Y6SnTe2Se3 (C2/m) by r2SCAN+rVV10 (remark: metallic, and in good metals electrons carry most of the heat) => ratio of bulk modulus to shear modulus 1.75, P-wave velocity VP 4.63 km/s, transverse elastic wave velocity vt 2.64 km/s, mean acoustic wave velocity 2.93 km/s, Debye temperature (ΘD) 293 K, minimum lattice thermal conductivity 0.62 W m⁻¹ K⁻¹
Sc3Au3Sb4 (I-43d) by DFT-r2SCAN => ratio of bulk modulus to shear modulus 2.57, P-wave velocity VP 3.90 km/s, transverse elastic wave velocity vt 1.97 km/s, mean acoustic wave velocity 2.21 km/s, Debye temperature (ΘD) 234 K, minimum lattice thermal conductivity 0.55 W m⁻¹ K⁻¹
As2Ge (Pbam) by r2SCAN+rVV10 => ratio of bulk modulus to shear modulus 1.52, P-wave velocity VP 3.17 km/s, transverse elastic wave velocity vt 1.87 km/s, mean acoustic wave velocity 2.08 km/s, Debye temperature (ΘD) 214 K, minimum lattice thermal conductivity 0.46 W m⁻¹ K⁻¹
In2Te5(II) (C2/c) by r2SCAN+rVV10 => ratio of bulk modulus to shear modulus 1.69, P-wave velocity VP 2.40 km/s, transverse elastic wave velocity vt 1.38 km/s, mean acoustic wave velocity 1.53 km/s, Debye temperature (ΘD) 140 K, minimum lattice thermal conductivity 0.27 W m⁻¹ K⁻¹
Ga5Ir2 (C2/c) by DFT-r2SCAN (remark: metallic, and in good metals electrons carry most of the heat) => ratio of bulk modulus to shear modulus 1.78, P-wave velocity VP 4.48 km/s, transverse elastic wave velocity vt 2.54 km/s, mean acoustic wave velocity 2.83 km/s, Debye temperature (ΘD) 333 K, minimum lattice thermal conductivity 0.83 W m⁻¹ K⁻¹
Al2Cl8Sr (P2/c) by r2SCAN+rVV10 => ratio of bulk modulus to shear modulus 2.46, P-wave velocity VP 3.15 km/s, transverse elastic wave velocity vt 1.62 km/s, mean acoustic wave velocity 1.81 km/s, Debye temperature (ΘD) 179 K, minimum lattice thermal conductivity 0.39 W m⁻¹ K⁻¹
HfTaSe4 (C2/m) by r2SCAN+rVV10 (remark: metallic, and in good metals electrons carry most of the heat) => ratio of bulk modulus to shear modulus 1.40, P-wave velocity VP 3.13 km/s, transverse elastic wave velocity vt 1.89 km/s, mean acoustic wave velocity 2.09 km/s, Debye temperature (ΘD) 217 K, minimum lattice thermal conductivity 0.47 W m⁻¹ K⁻¹
CrGaNiO4 (Imma) by r2SCAN+U => ratio of bulk modulus to shear modulus 2.40, P-wave velocity VP 7.61 km/s, transverse elastic wave velocity vt 3.94 km/s, mean acoustic wave velocity 4.41 km/s, Debye temperature (ΘD) 607 K, minimum lattice thermal conductivity 1.8 W m⁻¹ K⁻¹
CuNiO2 (C2/m) by r2SCAN+U => ratio of bulk modulus to shear modulus 2.54, P-wave velocity VP 6.38 km/s, transverse elastic wave velocity vt 3.24 km/s, mean acoustic wave velocity 3.63 km/s, Debye temperature (ΘD) 508 K, minimum lattice thermal conductivity 1.6 W m⁻¹ K⁻¹
Hf2MoZn (P4/mmm) by DFT-r2SCAN (remark: metallic, and in good metals electrons carry most of the heat) => ratio of bulk modulus to shear modulus 2.53, P-wave velocity VP 4.11 km/s, transverse elastic wave velocity vt 2.09 km/s, mean acoustic wave velocity 2.35 km/s, Debye temperature (ΘD) 266 K, minimum lattice thermal conductivity 0.67 W m⁻¹ K⁻¹
Fe2IrNi9 (P4/mmm) by DFT-r2SCAN (remark: metallic, and in good metals electrons carry most of the heat) => ratio of bulk modulus to shear modulus 2.23, P-wave velocity VP 5.84 km/s, transverse elastic wave velocity vt 3.09 km/s, mean acoustic wave velocity 3.46 km/s, Debye temperature (ΘD) 461 K, minimum lattice thermal conductivity 1.3 W m⁻¹ K⁻¹
K2GeSe3 (P-1) by r2SCAN+rVV10 => ratio of bulk modulus to shear modulus 2.10, P-wave velocity VP 2.90 km/s, transverse elastic wave velocity vt 1.57 km/s, mean acoustic wave velocity 1.75 km/s, Debye temperature (ΘD) 166 K, minimum lattice thermal conductivity 0.34 W m⁻¹ K⁻¹
Ag4CaLaSi4 (P4/mmm) by DFT-r2SCAN (remark: metallic, and in good metals electrons carry most of the heat) => ratio of bulk modulus to shear modulus 1.76, P-wave velocity VP 5.09 km/s, transverse elastic wave velocity vt 2.89 km/s, mean acoustic wave velocity 3.22 km/s, Debye temperature (ΘD) 356 K, minimum lattice thermal conductivity 0.84 W m⁻¹ K⁻¹
Ca4Mg (C2/m) by DFT-r2SCAN (remark: metallic, and in good metals electrons carry most of the heat) => ratio of bulk modulus to shear modulus 2.68, P-wave velocity VP 4.36 km/s, transverse elastic wave velocity vt 2.18 km/s, mean acoustic wave velocity 2.44 km/s, Debye temperature (ΘD) 215 K, minimum lattice thermal conductivity 0.42 W m⁻¹ K⁻¹
FeI3Tl (Pnma) by r2SCAN+U+rVV10 => ratio of bulk modulus to shear modulus 1.95, P-wave velocity VP 2.52 km/s, transverse elastic wave velocity vt 1.39 km/s, mean acoustic wave velocity 1.55 km/s, Debye temperature (ΘD) 143 K, minimum lattice thermal conductivity 0.28 W m⁻¹ K⁻¹
IrMnO4 (I4_1md) by r2SCAN+U => ratio of bulk modulus to shear modulus 1.98, P-wave velocity VP 6.02 km/s, transverse elastic wave velocity vt 3.31 km/s, mean acoustic wave velocity 3.69 km/s, Debye temperature (ΘD) 507 K, minimum lattice thermal conductivity 1.5 W m⁻¹ K⁻¹
LuFe6Ge6 (P6/mmm) by DFT-r2SCAN (remark: metallic, and in good metals electrons carry most of the heat) => ratio of bulk modulus to shear modulus 1.55, P-wave velocity VP 5.33 km/s, transverse elastic wave velocity vt 3.14 km/s, mean acoustic wave velocity 3.48 km/s, Debye temperature (ΘD) 429 K, minimum lattice thermal conductivity 1.1 W m⁻¹ K⁻¹
Ruddlesden–Popper K2La2O10Ti3 by DFT-r2SCAN => ratio of bulk modulus to shear modulus 1.93, P-wave velocity VP 6.34 km/s, transverse elastic wave velocity vt 3.51 km/s, mean acoustic wave velocity 3.91 km/s, Debye temperature (ΘD) 493 K, minimum lattice thermal conductivity 1.3 W m⁻¹ K⁻¹
Al2Ba2CaGe2 (Immm) by DFT-r2SCAN (remark: metallic, and in good metals electrons carry most of the heat) => ratio of bulk modulus to shear modulus 1.61, P-wave velocity VP 3.99 km/s, transverse elastic wave velocity vt 2.33 km/s, mean acoustic wave velocity 2.58 km/s, Debye temperature (ΘD) 248 K, minimum lattice thermal conductivity 0.50 W m⁻¹ K⁻¹
CsF10In3 (Pmma) by DFT-r2SCAN => ratio of bulk modulus to shear modulus 1.55, P-wave velocity VP 4.19 km/s, transverse elastic wave velocity vt 2.47 km/s, mean acoustic wave velocity 2.73 km/s, Debye temperature (ΘD) 327 K, minimum lattice thermal conductivity 0.82 W m⁻¹ K⁻¹
MgY3Zn (Cmcm) by DFT-r2SCAN (remark: metallic, and in good metals electrons carry most of the heat) => ratio of bulk modulus to shear modulus 1.76, P-wave velocity VP 4.40 km/s, transverse elastic wave velocity vt 2.50 km/s, mean acoustic wave velocity 2.78 km/s, Debye temperature (ΘD) 277 K, minimum lattice thermal conductivity 0.58 W m⁻¹ K⁻¹
Ca3Rh4Sn2 (C2/m) by DFT-r2SCAN (remark: metallic, and in good metals electrons carry most of the heat) => ratio of bulk modulus to shear modulus 2.70, P-wave velocity VP 4.20 km/s, transverse elastic wave velocity vt 2.09 km/s, mean acoustic wave velocity 2.35 km/s, Debye temperature (ΘD) 250 K, minimum lattice thermal conductivity 0.60 W m⁻¹ K⁻¹
AsIn2Se (P4/mmm) by DFT-r2SCAN (remark: metallic, and in good metals electrons carry most of the heat) => ratio of bulk modulus to shear modulus 1.75, P-wave velocity VP 4.20 km/s, transverse elastic wave velocity vt 2.39 km/s, mean acoustic wave velocity 2.66 km/s, Debye temperature (ΘD) 276 K, minimum lattice thermal conductivity 0.61 W m⁻¹ K⁻¹
ordered BaTe0.8Se0.2 (Immm) by r2SCAN+rVV10 => ratio of bulk modulus to shear modulus 1.73, P-wave velocity VP 3.42 km/s, transverse elastic wave velocity vt 1.96 km/s, mean acoustic wave velocity 2.17 km/s, Debye temperature (ΘD) 187 K, minimum lattice thermal conductivity 0.34 W m⁻¹ K⁻¹